{"compound": "cubic ZnTe", "system": "+1.5% biaxial strain in the (111) plane", "method": "DSH", "computed min. direct gap [eV]": 2.237, "lab value": "unstrained ZnTe (cubic, F-43m): band gap 2.25 eV (300 K)"}
{"compound": "Lu2BaO4", "space_group": "Fd-3m, no. 227", "system": "on the lattice of BaY2O4", "method": "r2SCAN50", "computed min. direct gap [eV]": 7.976}